DFT results

Within CHGNet 0.3.0+D3(BJ) (machine-learned potential), YAuO2 [P63/mmc, no. 194] (-0.5% biaxial strain in the (0001) plane) is found to have an energy relative to the unstrained cell of 0.330 meV/atom and a mean in-plane stress, positive in tension of -0.657 GPa.
Within PBEsol, Hf3IrPdIn3 [P-6, no. 174] (-1% biaxial strain in the (11-20) plane) (remark: doubtful) is found to have an energy relative to the unstrained cell of 2.529 meV/atom.
LaIr2Zn2 [I4/mmm, no. 139] (+1.8% shear strain between [100] and [001]) was studied in MACE-MPA-0 (machine-learned potential), where its energy relative to the unstrained cell equals 0.070 meV/atom and its shear stress equals 0.083 GPa.
Within PBEsol, LaAu2CdGa2 [P-3m1] (+3% uniaxial strain along [0001], other dimensions held) (remark: doubtful) is found to have an energy relative to the unstrained cell of 5.366 meV/atom.
Ga4AlAs3Sb2 [Imm2] (+0.75% biaxial strain in the (100) plane) was studied in SevenNet-0+D3(BJ) (machine-learned potential), where its energy relative to the unstrained cell equals 0.834 meV/atom and its mean in-plane stress, positive in tension equals 0.715 GPa.
Within PBEsol, Hg3TeSe2 [Cmc21, no. 36] (-2% uniaxial strain along [001]) is found to have an energy relative to the unstrained cell of 2.262 meV/atom and a uniaxial stress, positive in tension of -1.159 GPa.
ordered Hf0.5Zr0.25Ti0.25Si [Pm, no. 6] (-1.5% uniaxial strain along [100]) was studied in SevenNet-0 (machine-learned potential), where its energy relative to the unstrained cell equals 2.448 meV/atom and its uniaxial stress, positive in tension equals -3.112 GPa.
Mg6SeS2Te3 [P31m, no. 157] (+1% biaxial strain in the (0001) plane, other dimensions held) was studied in MACE-MPA-0+D3(BJ) (machine-learned potential), where its energy relative to the unstrained cell equals 1.922 meV/atom and its mean in-plane stress, positive in tension equals 1.070 GPa.
Co10NiPtAl4 [Imm2, no. 44] (-4.5% uniaxial strain along [100], other dimensions held) was studied in EAM (force field), where its energy relative to the unstrained cell equals 16.31 meV/atom and its uniaxial stress, positive in tension equals -10.01 GPa.
ordered AlP0.5As0.5 [R3m, no. 160] (-2.4% biaxial strain in the (10-10) plane, other dimensions held) was studied in GFN1-xTB (tight binding), where its energy relative to the unstrained cell equals 13.43 meV/atom and its mean in-plane stress, positive in tension equals -4.425 GPa.
Within PBEsol, InAu2Sb [P4/mmm, no. 123] (+0.5% uniaxial strain along [100]) (remark: doubtful: the k-mesh, or the interpolation on it, may be too coarse) is found to have an energy relative to the unstrained cell of 0.087 meV/atom and a uniaxial stress, positive in tension of 0.176 GPa.
Within r²SCAN, Co3N [P6322] (-1.5% biaxial strain in the (11-20) plane, other dimensions held) (remark: doubtful) is found to have an energy relative to the unstrained cell of 7.106 meV/atom and a mean in-plane stress, positive in tension of -8.249 GPa.
Within r2SCAN+D3(BJ), C4Cl4S3 [P-1, no. 2] (+0.75% biaxial strain in the (001) plane) is found to have an energy relative to the unstrained cell of 0.155 meV/atom and a mean in-plane stress, positive in tension of 0.167 GPa.
Mo3Te4 [R-3, no. 148] (+0.8% biaxial strain in the (11-20) plane) was studied in HSE06, where its energy relative to the unstrained cell equals -0.128 meV/atom and its mean in-plane stress, positive in tension equals 0.118 GPa.
PtLi7 [Fm-3m, no. 225] (+2% biaxial strain in the (001) plane) was studied in MS-B86bl, where its energy relative to the unstrained cell equals 1.005 meV/atom and its mean in-plane stress, positive in tension equals 0.546 GPa.
Within PBEsol, Ga4SnSb2Te [Fmm2, no. 42] (+0.8% biaxial strain in the (001) plane) is found to have an energy relative to the unstrained cell of 0.857 meV/atom and a mean in-plane stress, positive in tension of 0.585 GPa.
Within PET-OMAD-S+D3(BJ) (machine-learned potential), C6H10S2 [P21/c, no. 14] (-0.75% biaxial strain in the (001) plane) is found to have an energy relative to the unstrained cell of 0.066 meV/atom and a mean in-plane stress, positive in tension of -0.156 GPa.
Within MACE-MPA-0 (machine-learned potential), Au2GaSn2 [Cmc21, no. 36] (-1.2% uniaxial strain along [010]) is found to have an energy relative to the unstrained cell of 0.381 meV/atom and a uniaxial stress, positive in tension of -0.401 GPa.
A15 V3Au (+2% uniaxial strain along [110], other dimensions held) was studied in CHGNet 0.3.0 (machine-learned potential), where its energy relative to the unstrained cell equals 5.617 meV/atom and its uniaxial stress, positive in tension equals 5.848 GPa.
Cs2CuAuCl2Br4 [I4/mmm, no. 139] (-2% uniaxial strain along [100]) was studied in MACE-MPA-0 (machine-learned potential), where its energy relative to the unstrained cell equals 0.438 meV/atom and its uniaxial stress, positive in tension equals -0.207 GPa.
Ta2Co [I4/mcm, no. 140] (+1.6% uniaxial strain along [001], other dimensions held) was studied in r²SCAN, where its energy relative to the unstrained cell equals 4.885 meV/atom and its uniaxial stress, positive in tension equals 6.152 GPa.
scrutinyite (plumbic oxide) (-1.6% uniaxial strain along [100]) was studied in LDA (remark: doubtful: it relaxed to a cell whose proportions differ from the given one's by over 8%), where its energy relative to the unstrained cell equals 1.886 meV/atom and its uniaxial stress, positive in tension equals -2.579 GPa.
Within GFN1-xTB (tight binding), Pt8Al [I4/mmm] (-2% uniaxial strain along [001]) is found to have an energy relative to the unstrained cell of 1.800 meV/atom and a uniaxial stress, positive in tension of -1.714 GPa.
Within MACE-MPA-0 (machine-learned potential), PtCu3 [Pm-3m] (+3% uniaxial strain along [110]) is found to have an energy relative to the unstrained cell of 4.842 meV/atom and a uniaxial stress, positive in tension of 3.685 GPa.